DFT results

* polar o-Hf₀.₅Zr₀.₅O₂ with 3.12% of the cations replaced by Ca and 1.56% of the O sites left vacant as compensation, (111) film, -2% biaxial strain, Zr₁₆Hf₁₅CaO₆₃ SQS cell, homogeneous polarization switching with polar and spacer layers interchanged: r2SCAN+rVV10 volume per cation site (TS) 33.42 Å³, computed E_g (at the transition state) 4.19 eV
* polar o-ZrO₂ with 6.25% of the cations replaced by Gd and 1.56% of the O sites left vacant as compensation, film orientation (111), biaxial strain -2%, one Zr₃₀Gd₂O₆₃ SQS, switching path: uniform, via Pbcm, oxygen through the cation planes: r2SCAN+rVV10 (remark: the polar phase is strongly distorted; 4f levels left out) volume per cation site (TS) 32.89 Å³, computed E_g (at the transition state) 3.43 eV
* wz-AlN with a cation-site Y concentration of 16.7%, (0001) film, +3% biaxial strain, one Al₄₀Y₈N₄₈ SQS: r2SCAN+rVV10 volume/cation 23.63 Å³, ratio of the c to the a lattice parameter 1.490, average internal structural parameter u 0.3983, (σ_xx + σ_yy)/2 with z along the plane normal, tensile positive 9.8 GPa
* Pca2₁ ZrO₂ with 12.5% Y on cation sites and 6.25% F on anion sites, zero stress, single Zr₂₈Y₄O₆₀F₄ SQS, homogeneous polarization switching via Pbcm, O ions crossing the cation planes: r2SCAN+rVV10 volume per cation site (TS) 33.95 Å³, computed E_g (at the transition state) 4.41 eV
* polar orthorhombic (Pca21) ZrO2 with Ti on 6.25% of the cation sites, stress-free, one quasi-random Zr30Ti2O64 cell, lowest unconstrained path found for polarization reversal in 32 formula units: r2SCAN+rVV10 (remark: the saddle is unconfirmed) volume per cation site (TS) 33.83 Å³, computed E_g (at the transition state) 3.67 eV
* wz-AlN with a cation-site Sc concentration of 27.1%, uniform switching path through layered-hexagonal, (0001) film, ε_biax = -1%, one quasirandom Al₃₅Sc₁₃N₄₈ cell: r2SCAN+rVV10 volume per cation site (TS) 19.99 Å³, c/a ratio at the transition state 1.414, computed E_g (at the transition state) 2.00 eV
* polar orthorhombic HfO₂ with Ti substituting for 6.25% of the cations, (001) film, 0% biaxial strain, one Hf₃₀Ti₂O₆₄ SQS: r2SCAN+rVV10 volume/cation 32.82 Å³, average polar distortion amplitude per anion, measured from the fluorite positions 0.283 Å, (σ_xx + σ_yy)/2 with z along the plane normal, tensile positive 0.0 GPa
* ZnO with 16.7% cation-site Mg doping in the layered-hexagonal (h-BN-type) phase, layers held planar, 0 GPa, Zn₄₀Mg₈O₄₈ quasirandom supercell, single configuration: r2SCAN+rVV10 volume/cation 22.31 Å³, ratio of the c to the a lattice parameter 1.281
* AlN with 25% cation-site Lu doping in the layered-hexagonal (h-BN-type) phase, layers held planar, 0 GPa, Al₃₆Lu₁₂N₄₈ quasirandom supercell, single configuration: r2SCAN+rVV10 volume/cation 22.33 Å³, ratio of the c to the a lattice parameter 1.276
* polar orthorhombic (Pca21) Hf0.5Zr0.5O2 with Si on 6.25% of the cation sites, (111) film at -1% biaxial strain, one quasi-random Hf15Zr15Si2O64 cell: r2SCAN+rVV10 volume/cation 33.05 Å³, average polar distortion amplitude per anion, measured from the fluorite positions 0.223 Å, (σ_xx + σ_yy)/2 with z along the plane normal, tensile positive -3.0 GPa
* B-Y co-doped h-BN-like AlN (12.5% B, 12.5% Y of cation sites), constrained to be planar, 0 GPa, Al₃₆B₆Y₆N₄₈ quasirandom supercell, single configuration: r2SCAN+rVV10 volume/cation 21.03 Å³, ratio of the c to the a lattice parameter 1.270
* polar Pca2₁ orthorhombic HfO₂, (101) film, 0% biaxial strain, homogeneous switching with exchange of the polar and spacer layers: r2SCAN+rVV10 volume per cation site (TS) 34.95 Å³, computed E_g (at the transition state) 5.35 eV
* Pca2₁ HfO₂ with 6.25% Ta on cation sites and 3.12% N on anion sites, no applied stress, one quasirandom Hf₃₀Ta₂O₆₂N₂ supercell, lowest-energy route found for polarity inversion of 32 f.u., path unconstrained: r2SCAN+rVV10 volume per cation site (TS) 32.77 Å³, computed E_g (at the transition state) 4.06 eV
* zinc blende AlN with Gd on 8.33% of the cation sites, stress-free, one quasi-random Al44Gd4N48 cell: r2SCAN+rVV10 volume/cation 21.92 Å³
* layered hexagonal (held flat) GaN with Ca on 4.17% of the cation sites and Nb on 2.08% of the cation sites, stress-free, one quasi-random Ga45Ca2NbN48 cell: r2SCAN+rVV10 volume/cation 22.61 Å³, ratio of the c to the a lattice parameter 1.404
* polar orthorhombic (Pca21) ZrO2 with Gd on 3.12% of the cation sites and Ta on 3.12% of the cation sites, stress-free, one quasi-random Zr30GdTaO64 cell: r2SCAN+rVV10 volume/cation 34.03 Å³, average polar distortion amplitude per anion, measured from the fluorite positions 0.287 Å
* zinc-blende GaN doped with 18.8% Zn on the cation sublattice and compensated by 6.25% vacancies on the N sublattice, 0 GPa, Ga₃₉Zn₉N₄₅ quasirandom supercell, single configuration: r2SCAN+rVV10 volume/cation 23.29 Å³
* wurtzite AlN with Ca on 16.7% of the cation sites and Ti on 16.7% of the cation sites, (0001) film at -3% biaxial strain, one quasi-random Al32Ca8Ti8N48 cell: r2SCAN+rVV10 volume/cation 22.53 Å³, ratio of the c to the a lattice parameter 1.661, average internal structural parameter u 0.3761, (σ_xx + σ_yy)/2 with z along the plane normal, tensile positive -10.3 GPa
* defective WZ ZnO with an uncompensated vacancy fraction of 4.17% on the O sublattice, stress-free Zn₄₈O₄₆ supercell, lowest-barrier unconstrained polarization reversal pathway found in 48 f.u.: r2SCAN+rVV10 volume per cation site (TS) 23.35 Å³, c/a ratio at the transition state 1.597, computed E_g (at the transition state) 1.96 eV
* tetragonal (P42/nmc) Hf0.5Zr0.5O2 with In on 6.25% of the cation sites and Ta on 6.25% of the cation sites, stress-free, one quasi-random Hf14Zr14In2Ta2O64 cell: r2SCAN+rVV10 volume/cation 33.42 Å³
* wurtzite AlN with La on 25% of the cation sites, stress-free, one quasi-random Al36La12N48 cell: r2SCAN+rVV10 volume/cation 25.08 Å³, ratio of the c to the a lattice parameter 1.595, average internal structural parameter u 0.3838
* Si-doped polar orthorhombic (Pca2_1) ZrO₂ with Si on 6.25% of the cation sites and uncompensated vacancies on 1.56% of the O sites, 0 GPa, Zr₃₀Si₂O₆₃ quasirandom supercell, single configuration: r2SCAN+rVV10 volume/cation 33.65 Å³, average polar distortion amplitude per anion, measured from the fluorite positions 0.240 Å
* Ca-Ta co-doped wurtzite AlN with 25% Ca and 12.5% Ta on the cation sites, 0 GPa, Al₃₀Ca₁₂Ta₆N₄₈ quasirandom supercell, single configuration: r2SCAN+rVV10 volume/cation 24.62 Å³, ratio of the c to the a lattice parameter 1.560, average internal structural parameter u 0.3917
* polar orthorhombic Hf₀.₅Zr₀.₅O₂ (space group Pca2_1) with 12.5% of the cations replaced by La and 12.5% by Nb, 0 GPa, Hf₁₂Zr₁₂La₄Nb₄O₆₄ quasirandom supercell, single configuration: r2SCAN+rVV10 volume/cation 34.80 Å³, average polar distortion amplitude per anion, measured from the fluorite positions 0.272 Å